Computed values

Compound & Space group & Case & Method & Result \\
\hline
Nb2P3 & P-6m2 & - & DFT-PBEsol & ρ(300 K) 49.3 μΩ·cm \\
GaAlNP & R3m & +0.5% biaxial strain in the (0001) plane & TM & cell volume per atom 15.5 Å³/atom \\